Relaxed structures from a DFT study of these cases:
- an As vacancy with added F near the interface of Al2O3 on cation-terminated In0.5Ga0.5As(001)
- an As vacancy near the interface of Al2O3 on cation-terminated In0.5Ga0.5As(001)

They can include metastable forms and reference structures, such as a clean host or a free molecule. Learned potentials proposed many of the starting structures, and made any amorphous part.

A periodic cell (Al58As47FGa28H2In28O98, charge +2), relaxed in r2SCAN:
262
Lattice="11.849 0 0 0 11.7451 0 0.4268 0.5867 31.418" pbc="T T T"
In 0.485 0.115 0.047
In 6.557 5.639 0.005
Ga 9.123 3.145 0.095
O 7.911 10.611 0.132
Ga 2.678 3.326 0.223
In 11.464 6.623 0.268
In 6.168 0.082 0.45
Ga 9.014 9.296 0.844
Ga 2.946 9.186 0.858
As 4.415 4.766 1.507
As 7.681 1.833 1.663
As 10.29 4.732 1.658
As 7.571 7.487 1.733
As 1.714 1.682 1.816
As 1.583 7.491 1.837
As 10.583 10.807 1.884
As 4.459 10.657 2.004
In 0.095 3.247 3.096
In 5.965 3.308 3.06
Ga 9.065 0.402 3.216
Ga 3.16 6.119 3.174
Ga 8.923 6.104 3.227
In 6.049 8.994 3.259
In 0.13 9.153 3.305
Ga 3.052 0.388 3.38
As 1.736 4.675 4.611
As 7.684 10.572 4.615
As 4.506 1.844 4.708
As 10.356 1.882 4.711
As 7.568 4.665 4.692
As 4.396 7.63 4.731
As 10.337 7.613 4.661
As 1.729 10.597 4.789
In 6.098 0.3 6.096
Ga 3.093 3.282 6.121
In 0.138 6.161 6.074
Ga 9.017 9.122 6.11
In 0.088 0.363 6.152
Ga 8.974 3.275 6.173
In 6.046 6.186 6.163
Ga 3.089 9.135 6.191
As 7.642 1.775 7.635
As 1.711 1.852 7.607
As 4.438 4.725 7.633
As 10.383 4.742 7.615
As 1.693 7.651 7.597
As 7.681 7.662 7.626
As 4.478 10.616 7.608
As 10.351 10.598 7.611
Ga 3.112 0.393 8.995
Ga 3.057 6.205 9.022
In 6.083 9.149 9.05
In 11.934 9.101 9.041
Ga 9.009 0.318 9.083
In 6.055 3.266 9.081
In 11.953 3.283 9.11
Ga 9.066 6.206 9.098
As 1.65 10.694 10.429
As 4.453 1.791 10.546
As 7.664 4.756 10.545
As 4.479 7.599 10.509
As 10.369 1.784 10.578
As 1.74 4.782 10.577
As 7.656 10.587 10.565
As 10.449 7.65 10.656
Ga 3.343 9.43 11.544
In 6.104 0.373 12.007
Ga 3.079 3.26 11.968
Ga 9.015 3.295 12.01
Ga 8.971 9.084 12.02
In 11.973 0.344 12.067
In 6.098 6.197 12.066
In 11.975 6.07 12.15
As 4.457 4.683 13.442
As 4.401 10.575 13.351
As 1.651 1.919 13.478
As 7.646 1.885 13.503
As 10.316 10.564 13.451
As 10.335 4.704 13.633
As 7.655 7.653 13.565
F 1.675 6.821 13.811
Ga 3.036 0.346 14.705
Ga 8.961 0.336 14.898
Ga 3.043 6.005 14.916
In 5.982 9.171 14.882
In 5.955 3.22 15.042
In 11.846 3.188 15.148
Ga 8.991 6.188 15.115
In 11.441 9.218 15.361
As 1.585 10.725 16.153
As 4.515 1.419 16.322
As 4.41 7.6 16.298
As 7.432 10.8 16.303
As 1.818 4.583 16.45
As 7.632 4.579 16.535
As 10.332 1.564 16.552
As 10.348 7.397 16.816
Ga 2.87 9.116 17.401
Ga 8.703 9.121 17.493
Ga 3.09 2.801 17.65
In 6.349 6.465 17.761
In 0.413 0.459 18.064
Ga 8.85 2.839 18.051
O 1.52 8.027 18.127
In 6.086 0.381 18.329
O 7.282 8.2 18.346
In 1.248 6.024 18.503
O 1.617 2.091 18.617
O 7.846 1.489 18.937
O 4.305 3.358 18.942
H 9.613 3.735 19.051
O 2.759 10.075 19.064
O 8.709 10.161 19.122
O 4.322 0.727 19.589
O 3.232 6.017 19.551
Al 1.321 8.97 19.604
O 5.696 10.267 19.66
Al 4.525 4.849 19.809
O 5.954 5.906 19.754
Al 7.186 9.3 19.758
O 11.466 9.308 19.794
O 0.752 4.558 19.877
O 11.663 11.732 19.977
Al 1.165 2.881 20.143
Al 10.174 10.623 20.133
Al 4.008 10.811 20.142
O 11.982 6.989 20.541
Al 4.398 2.251 20.608
Al 8.018 1.466 20.768
O 11.449 2.467 20.829
O 6.285 2.224 20.891
O 2.344 8.377 20.93
O 9.573 0.469 21.119
O 2.628 2.896 21.125
Al 3.081 6.839 21.091
O 7.202 8.206 21.178
Al 0.473 5.502 21.332
Al 11.04 8.325 21.336
O 4.745 4.04 21.376
Al 6.205 6.716 21.358
O 9.609 9.52 21.406
O 8.578 3.084 21.514
Al 11.417 0.827 21.668
O 3.204 10.643 21.794
Al 6.746 3.677 21.928
O 7.341 11.918 21.922
Al 10.302 3.273 21.966
O 4.567 6.905 21.99
O 2.153 5.649 22.055
O 4.33 1.193 22.181
O 10.953 4.898 22.258
O 6.942 5.434 22.338
O 1.257 0.916 22.394
O 9.925 7.374 22.448
Al 3.089 4.056 22.477
Al 8.519 8.54 22.486
O 0.369 9.081 22.495
Al 2.184 9.272 22.475
Al 5.996 1.066 22.649
Al 8.982 11.485 22.825
Al 2.888 12.112 22.829
O 10.864 11.429 23.045
O 11.023 2.294 23.257
O 6.53 2.682 23.371
Al 10.274 6.035 23.517
O 1.611 3.733 23.617
O 2.9 8.085 23.619
O 4.187 4.721 23.725
O 8.564 9.95 23.662
Al 1.053 2.045 23.81
O 7.633 7.673 23.814
Al 11.827 10.22 23.822
Al 3.819 6.534 23.85
O 8.839 1.164 23.957
Al 7.25 5.987 24.051
O 1.819 10.326 24.069
O 8.944 5.164 24.237
O 2.815 1.284 24.366
O 11.773 6.353 24.436
O 6.183 12.191 24.395
Al 7.338 1.769 24.631
Al 1.196 5.099 24.742
O 5.328 6.809 24.712
Al 10.323 1.661 24.913
Al 8.194 8.922 25.092
Al 2.425 8.966 25.095
O 12.103 1.429 25.244
O 6.812 4.757 25.249
O 11.04 9.538 25.233
Al 5.066 4.574 25.258
O 2.647 5.936 25.255
O 6.379 9.527 25.386
O 9.496 7.538 25.538
Al 8.554 4.13 25.711
Al 11.427 7.759 25.708
O 10.256 3.347 25.78
Al 3.708 1.424 25.898
Al 5.423 8.144 25.892
Al 6.095 11.198 25.87
O 4.66 2.972 25.985
O 7.849 2.511 26.091
O 1.268 8.301 26.212
O 3.752 8.73 26.209
O 1.058 4.288 26.317
O 9.76 12.225 26.274
O 4.585 11.766 26.552
O 8.611 9.676 26.693
Al 10.302 10.489 26.702
Al 0.752 1.03 26.854
O 4.555 5.325 26.897
Al 2.642 5.085 27.033
O 2.409 1.466 27.134
Al 11.435 3.653 27.094
Al 9.394 6.636 27.053
O 11.16 6.554 27.052
O 6.595 7.45 27.076
O 12.109 11.155 27.065
O 6.962 12.035 27.212
O 8.745 5.024 27.257
Al 8.477 1.254 27.377
Al 2.618 8.078 27.598
Al 4.882 3.635 27.756
O 11.566 2.058 27.877
O 1.937 6.436 27.987
Al 7.645 8.816 28.036
Al 5.622 6.31 28.122
O 3.127 3.788 28.217
O 10.831 9.436 28.214
O 4.186 7.538 28.403
O 6.066 9.695 28.429
Al 5.43 12.074 28.366
O 4.935 2.065 28.491
O 6.293 4.592 28.481
Al 12.125 6.194 28.452
O 8.881 7.447 28.466
O 8.84 2.643 28.557
Al 12.219 10.401 28.626
Al 8.041 4.2 28.724
O 11.762 4.484 28.689
O 1.967 9.503 28.693
Al 3.101 1.928 28.765
O 9.251 12.024 28.817
Al 10.555 1.413 29.23
O 3.722 11.88 29.153
Al 5.206 8.55 29.425
Al 10.004 8.46 29.463
O 8.44 9.476 29.534
O 6.207 7.103 29.737
O 11.444 7.17 29.685
O 11.76 11.768 29.721
Al 3.03 10.451 29.763
Al 8.092 11.138 29.792
O 6.534 12.001 29.84
O 1.746 2.129 29.932
Al 0.655 3.532 30.02
O 8.35 4.746 30.436
O 10.911 2.674 30.58
O 4.194 9.365 30.586
H 4.168 3.289 30.686
O 1.501 4.657 31.066
O 10.493 8.825 31.178
O 2.152 10.772 31.254

A periodic cell (Al58As47FGa28H2In28O98), relaxed in r2SCAN:
262
Lattice="11.849 0 0 0 11.7451 0 0.4268 0.5867 31.418" pbc="T T T"
In 6.528 5.63 0.023
In 0.471 0.116 0.063
Ga 9.099 3.139 0.103
O 7.894 10.605 0.134
Ga 2.668 3.312 0.245
In 11.442 6.604 0.278
In 6.146 0.062 0.468
Ga 2.916 9.166 0.861
Ga 8.986 9.278 0.854
As 4.4 4.729 1.527
As 7.666 1.809 1.673
As 10.273 4.707 1.668
As 1.699 1.662 1.83
As 1.563 7.461 1.844
As 7.55 7.465 1.75
As 10.565 10.776 1.892
As 4.44 10.617 2.015
In 0.068 3.21 3.133
In 5.942 3.262 3.099
Ga 9.042 0.358 3.24
Ga 3.125 6.065 3.204
Ga 8.902 6.071 3.252
In 6.021 8.952 3.3
In 0.103 9.119 3.332
Ga 3.025 0.338 3.404
As 7.667 10.523 4.642
As 4.483 1.779 4.736
As 10.339 1.825 4.731
As 1.727 4.598 4.655
As 7.546 4.622 4.71
As 4.354 7.577 4.743
As 10.329 7.558 4.682
As 1.703 10.551 4.818
In 6.058 0.222 6.15
In 0.139 6.11 6.115
Ga 8.999 9.056 6.149
In 11.919 0.32 6.213
Ga 3.06 3.166 6.207
Ga 8.953 3.215 6.198
In 5.984 6.114 6.19
Ga 3.044 9.063 6.241
As 7.624 1.704 7.648
As 10.386 4.663 7.614
As 7.609 7.607 7.615
As 10.353 10.521 7.643
As 1.703 1.715 7.734
As 4.399 4.641 7.673
As 1.674 7.581 7.66
As 4.432 10.534 7.652
Ga 9.011 6.134 9.036
Ga 9.005 0.251 9.108
In 6.011 3.159 9.119
Ga 3.057 6.132 9.115
In 6.024 9.075 9.111
In 11.957 9.079 9.146
In 11.954 3.237 9.179
Ga 3.044 11.897 9.201
As 7.726 4.611 10.493
As 4.39 1.714 10.588
As 10.406 1.666 10.599
As 4.508 7.5 10.552
As 10.29 7.617 10.558
As 7.608 10.55 10.564
As 1.673 4.78 10.676
As 1.77 10.32 10.735
In 6.043 0.289 12.04
Ga 3.047 3.218 12.034
Ga 9.033 3.169 12.028
In 6.174 6.054 11.978
Ga 8.902 9.047 12.038
In 11.743 6.119 12.105
In 0.166 11.915 12.063
Ga 3.157 8.657 12.273
As 4.511 4.65 13.408
As 4.409 10.462 13.369
As 1.651 1.791 13.496
As 7.619 1.812 13.502
As 10.265 10.524 13.456
As 10.308 4.598 13.631
F 0.437 7.592 13.604
As 7.597 7.59 13.568
Ga 3.264 6.619 14.333
Ga 3.029 11.929 14.739
Ga 9.008 0.332 14.903
In 5.944 3.179 15.033
In 6.008 9.19 14.967
Ga 8.986 6.137 15.086
In 11.489 8.958 15.118
In 11.936 3.19 15.164
As 2.151 4.623 16.012
As 1.535 10.548 16.126
As 4.543 1.331 16.297
As 7.521 10.791 16.334
As 4.445 7.592 16.367
As 7.633 4.529 16.521
As 10.408 1.55 16.554
As 10.347 7.34 16.786
Ga 3.15 2.803 17.538
Ga 2.858 9.072 17.506
Ga 8.775 9.088 17.496
In 6.419 6.471 17.727
In 0.527 0.379 18.037
Ga 8.899 2.835 18.006
In 1.618 5.809 18.146
O 1.505 7.876 18.19
In 6.131 0.37 18.299
O 7.349 8.184 18.385
O 1.637 2.152 18.523
O 7.87 1.514 18.932
O 4.324 3.379 18.896
H 9.639 3.731 19.031
O 2.95 10.097 18.993
O 8.732 10.175 19.137
O 3.349 6.038 19.501
O 4.378 0.759 19.598
O 0.805 4.685 19.739
Al 0.957 8.451 19.727
Al 7.226 9.323 19.748
O 5.779 10.32 19.693
Al 4.619 4.854 19.76
O 6.048 5.902 19.756
O 11.299 9.303 19.834
Al 1.192 2.976 20.03
O 11.683 11.748 19.965
Al 10.149 10.706 20.125
Al 4.064 10.827 20.105
Al 4.411 2.283 20.567
Al 8.043 1.518 20.745
O 11.925 7.141 20.668
O 11.513 2.547 20.793
O 6.311 2.265 20.893
O 2.32 8.379 20.887
Al 3.145 6.875 21.026
O 9.614 0.564 21.102
O 2.63 2.957 21.06
Al 0.498 5.573 21.224
O 7.215 8.252 21.201
O 4.769 4.074 21.348
Al 6.239 6.745 21.336
O 8.601 3.147 21.497
Al 10.919 8.466 21.458
O 9.539 9.716 21.529
Al 11.462 0.878 21.612
O 3.243 10.673 21.785
Al 10.335 3.327 21.914
Al 6.778 3.722 21.912
O 7.377 11.966 21.908
O 2.173 5.69 21.966
O 4.6 6.96 21.969
O 4.338 1.267 22.175
O 10.966 4.979 22.166
O 6.964 5.478 22.344
O 1.282 0.962 22.374
Al 3.101 4.102 22.418
Al 2.186 9.317 22.413
O 9.847 7.466 22.491
Al 8.435 8.636 22.546
O 0.357 9.168 22.505
Al 6.018 1.125 22.604
Al 9.016 11.49 22.786
Al 2.913 12.152 22.803
O 10.895 11.514 23.053
O 11.048 2.382 23.235
O 6.558 2.733 23.358
Al 10.287 6.07 23.461
O 1.627 3.787 23.583
O 2.888 8.125 23.582
O 4.185 4.773 23.687
O 8.525 10.021 23.737
Al 1.068 2.096 23.778
Al 3.815 6.581 23.814
Al 11.859 10.311 23.841
O 8.865 1.195 23.925
O 7.591 7.729 23.864
Al 7.28 6.023 24.045
O 1.84 10.377 24.063
O 8.969 5.214 24.226
O 2.822 1.327 24.347
O 6.192 0.489 24.369
O 11.764 6.393 24.408
Al 7.366 1.795 24.593
Al 1.195 5.137 24.713
O 5.296 6.833 24.727
Al 10.338 1.694 24.871
Al 2.424 8.997 25.062
Al 8.177 8.969 25.138
O 12.116 1.464 25.215
Al 5.065 4.65 25.231
O 6.822 4.807 25.241
O 2.642 5.975 25.231
O 11.042 9.59 25.225
O 6.362 9.569 25.419
O 9.488 7.597 25.562
Al 8.562 4.161 25.698
Al 11.416 7.801 25.695
O 10.261 3.378 25.765
Al 6.092 11.255 25.848
Al 3.711 1.476 25.876
Al 5.413 8.174 25.899
O 4.652 3.034 25.959
O 7.853 2.54 26.061
O 1.263 8.335 26.185
O 3.741 8.767 26.191
O 9.766 0.516 26.258
O 1.055 4.323 26.291
O 4.586 11.819 26.537
O 8.609 9.721 26.724
Al 10.3 10.528 26.7
Al 0.757 1.065 26.829
O 4.55 5.369 26.888
Al 2.64 5.12 27.009
O 11.164 6.583 27.038
O 2.411 1.503 27.118
Al 11.438 3.681 27.078
Al 9.398 6.666 27.057
O 6.598 7.481 27.077
O 12.111 11.192 27.057
O 8.748 5.053 27.248
O 6.961 12.072 27.203
Al 8.48 1.289 27.358
Al 2.618 8.116 27.575
Al 4.875 3.672 27.729
O 11.566 2.084 27.857
O 1.938 6.472 27.964
Al 5.62 6.338 28.116
Al 7.649 8.844 28.054
O 3.121 3.824 28.198
O 10.843 9.457 28.208
Al 12.13 6.221 28.439
O 4.188 7.576 28.382
Al 5.435 12.12 28.36
O 4.929 2.104 28.469
O 8.827 2.672 28.53
O 6.289 4.62 28.459
O 8.883 7.469 28.475
O 6.078 9.713 28.459
Al 12.229 10.428 28.614
Al 8.035 4.225 28.715
O 11.774 4.508 28.676
O 1.978 9.539 28.674
Al 3.096 1.964 28.755
O 9.253 12.053 28.808
O 3.729 11.909 29.148
Al 10.571 1.425 29.218
Al 5.202 8.564 29.432
Al 10.015 8.482 29.465
O 8.46 9.508 29.534
O 6.189 7.108 29.744
O 11.457 7.191 29.679
O 11.763 11.784 29.714
Al 3.038 10.479 29.762
Al 8.094 11.168 29.791
O 6.538 12.039 29.835
O 1.732 2.141 29.911
Al 0.649 3.547 30.017
O 8.334 4.748 30.433
O 10.901 2.688 30.561
O 4.181 9.374 30.584
H 4.132 3.264 30.682
O 1.499 4.658 31.069
O 10.475 8.812 31.187
O 2.144 10.776 31.247

A periodic cell (Al58As47FGa28H2In28O98, charge +1, net moment 1 μB), relaxed in r2SCAN:
262
Lattice="11.849 0 0 0 11.7451 0 0.4268 0.5867 31.418" pbc="T T T"
In 6.535 5.648 0.013
In 0.47 0.133 0.051
Ga 9.103 3.158 0.098
O 7.888 10.622 0.134
Ga 2.665 3.339 0.235
In 11.448 6.626 0.273
In 6.146 0.091 0.457
Ga 8.99 9.303 0.845
Ga 2.917 9.197 0.854
As 4.396 4.771 1.513
As 7.661 1.842 1.663
As 10.267 4.739 1.663
As 7.547 7.494 1.737
As 1.694 1.691 1.819
As 1.56 7.503 1.84
As 10.562 10.813 1.88
As 4.433 10.659 2.005
In 0.069 3.248 3.109
In 5.943 3.309 3.075
Ga 9.044 0.404 3.219
Ga 3.13 6.121 3.179
Ga 8.896 6.108 3.238
In 6.019 8.994 3.269
In 0.102 9.163 3.317
Ga 3.024 0.386 3.391
As 1.717 4.67 4.615
As 7.66 10.572 4.609
As 4.48 1.839 4.715
As 10.332 1.878 4.715
As 7.54 4.668 4.702
As 4.361 7.627 4.732
As 10.316 7.61 4.664
As 1.697 10.603 4.806
In 6.072 0.289 6.105
Ga 3.065 3.27 6.144
In 0.119 6.156 6.084
Ga 8.987 9.118 6.114
In 11.914 0.378 6.185
Ga 8.952 3.27 6.183
In 5.995 6.174 6.179
Ga 3.049 9.121 6.208
As 7.615 1.767 7.634
As 1.678 1.869 7.649
As 10.371 4.726 7.613
As 1.671 7.626 7.619
As 7.638 7.655 7.611
As 4.445 10.606 7.606
As 10.325 10.589 7.609
As 4.397 4.709 7.659
Ga 3.082 0.375 9.012
Ga 8.983 0.31 9.087
In 6.021 3.24 9.1
Ga 2.997 6.154 9.085
Ga 9.035 6.191 9.072
In 6.04 9.13 9.052
In 11.887 9.072 9.052
In 11.948 3.337 9.186
As 1.641 10.643 10.425
As 7.672 4.718 10.52
As 4.468 7.554 10.511
As 7.597 10.594 10.547
As 4.404 1.783 10.564
As 10.368 1.76 10.569
As 10.368 7.629 10.622
As 1.638 4.87 10.721
Ga 3.325 9.371 11.565
In 6.065 0.363 12.029
Ga 3.019 3.259 11.995
Ga 9.025 3.268 12.01
In 6.131 6.168 12.047
Ga 8.931 9.096 11.985
In 11.948 0.282 12.056
In 11.982 6.38 12.38
As 4.555 4.587 13.404
As 4.403 10.512 13.36
As 10.31 10.504 13.434
As 1.658 1.812 13.487
As 7.689 1.815 13.502
As 10.361 4.682 13.604
As 7.666 7.614 13.561
F 1.998 6.887 13.931
Ga 2.975 11.925 14.762
Ga 3.284 5.949 14.933
In 11.591 8.766 14.924
In 5.985 9.105 14.901
Ga 9.02 12.01 14.91
In 5.978 3.101 15.038
In 11.806 3.083 15.096
Ga 8.999 6.1 15.117
As 1.491 10.476 16.081
As 2.007 4.337 16.248
As 4.556 1.259 16.301
As 7.474 10.732 16.295
As 4.455 7.551 16.401
As 7.637 4.489 16.527
As 10.398 1.458 16.591
As 10.378 7.331 16.758
Ga 2.824 9.042 17.494
Ga 8.783 9.072 17.469
Ga 3.181 2.633 17.653
In 6.441 6.423 17.756
Ga 8.897 2.785 18.019
In 0.554 12.018 18.076
In 1.607 5.77 18.237
O 1.5 7.829 18.192
In 6.143 12.058 18.313
O 7.377 8.144 18.371
O 1.653 2.026 18.611
O 7.859 1.474 18.941
O 4.347 3.327 18.935
H 9.642 3.689 19.03
O 2.933 10.099 18.957
O 8.725 10.158 19.109
O 3.352 5.997 19.521
O 4.384 0.728 19.598
Al 0.941 8.407 19.73
Al 7.233 9.282 19.739
O 5.771 10.271 19.672
O 0.802 4.617 19.789
Al 4.623 4.811 19.791
O 6.047 5.866 19.769
O 11.283 9.253 19.817
O 11.672 11.692 19.986
Al 1.19 2.906 20.085
Al 10.134 10.666 20.127
Al 4.053 10.795 20.097
Al 4.425 2.241 20.603
O 11.927 7.092 20.667
Al 8.032 1.485 20.76
O 11.491 2.499 20.808
O 6.309 2.234 20.909
O 2.32 8.352 20.869
Al 3.145 6.849 21.043
O 9.597 0.525 21.104
O 2.641 2.922 21.092
O 7.212 8.219 21.192
Al 0.497 5.532 21.261
O 4.774 4.042 21.377
Al 6.239 6.715 21.35
O 8.595 3.114 21.506
Al 10.907 8.424 21.453
O 9.524 9.664 21.508
Al 11.445 0.836 21.627
O 3.226 10.644 21.766
Al 10.325 3.295 21.932
Al 6.775 3.691 21.932
O 7.366 11.933 21.921
O 2.175 5.667 21.982
O 4.601 6.937 21.975
O 4.34 1.211 22.188
O 10.958 4.945 22.187
O 1.271 0.934 22.379
Al 3.102 4.076 22.444
O 6.964 5.449 22.355
Al 2.176 9.29 22.402
O 9.84 7.431 22.492
Al 8.429 8.605 22.545
O 0.348 9.137 22.493
Al 6.015 1.086 22.635
Al 9.001 11.475 22.803
Al 2.898 12.111 22.816
O 10.879 11.477 23.049
O 11.04 2.352 23.249
O 6.55 2.703 23.375
Al 10.279 6.045 23.476
O 1.616 3.767 23.591
O 2.879 8.103 23.573
O 4.18 4.755 23.704
O 8.525 9.993 23.731
Al 1.062 2.072 23.787
Al 3.806 6.561 23.829
Al 11.851 10.282 23.835
O 8.858 1.177 23.938
O 7.58 7.707 23.861
O 1.838 10.361 24.042
Al 7.275 6.002 24.055
O 8.96 5.192 24.235
O 6.194 0.464 24.388
O 2.816 1.309 24.35
O 11.759 6.376 24.412
Al 7.362 1.776 24.616
Al 1.188 5.121 24.723
O 5.288 6.816 24.736
Al 10.331 1.683 24.888
Al 2.421 8.982 25.054
Al 8.17 8.95 25.139
O 12.11 1.446 25.224
Al 5.061 4.64 25.246
O 2.633 5.964 25.237
O 11.038 9.575 25.225
O 6.817 4.791 25.254
O 6.358 9.553 25.419
O 9.48 7.581 25.558
Al 8.558 4.148 25.71
Al 11.411 7.789 25.695
O 10.257 3.368 25.772
Al 3.703 1.467 25.883
Al 5.407 8.161 25.902
Al 6.086 11.233 25.868
O 4.645 3.024 25.971
O 7.851 2.529 26.078
O 1.259 8.327 26.179
O 3.736 8.76 26.184
O 9.759 0.506 26.268
O 1.05 4.314 26.302
O 4.58 11.812 26.547
O 8.603 9.71 26.722
Al 10.296 10.518 26.702
Al 0.749 1.058 26.841
O 4.543 5.363 26.899
Al 2.632 5.115 27.02
O 11.157 6.581 27.042
O 2.404 1.5 27.123
Al 11.431 3.678 27.087
Al 9.391 6.661 27.061
O 6.595 7.472 27.079
O 12.105 11.183 27.059
O 6.955 12.064 27.213
O 8.747 5.045 27.256
Al 8.475 1.278 27.37
Al 2.609 8.114 27.574
Al 4.87 3.669 27.741
O 11.56 2.082 27.866
O 1.931 6.471 27.968
Al 5.614 6.336 28.121
Al 7.642 8.838 28.055
O 3.114 3.821 28.208
O 10.832 9.457 28.212
Al 12.123 6.222 28.444
O 4.181 7.578 28.38
Al 5.424 12.118 28.363
O 4.924 2.103 28.482
O 8.832 2.667 28.546
O 6.286 4.618 28.467
O 8.878 7.466 28.478
O 6.071 9.714 28.452
Al 12.216 10.43 28.621
Al 8.032 4.222 28.72
O 11.763 4.51 28.68
O 1.966 9.535 28.675
Al 3.089 1.963 28.758
O 9.243 12.049 28.816
O 3.717 11.911 29.148
Al 10.551 1.436 29.223
Al 5.193 8.57 29.429
Al 10.006 8.483 29.468
O 8.446 9.502 29.542
O 6.182 7.116 29.742
O 11.447 7.194 29.682
O 11.752 11.792 29.714
Al 3.025 10.48 29.756
Al 8.081 11.164 29.792
O 6.525 12.036 29.838
O 1.731 2.152 29.92
Al 0.645 3.556 30.019
O 8.334 4.761 30.434
O 10.898 2.698 30.57
O 4.175 9.383 30.582
H 4.139 3.295 30.684
O 1.491 4.677 31.066
O 10.479 8.832 31.185
O 2.135 10.79 31.241
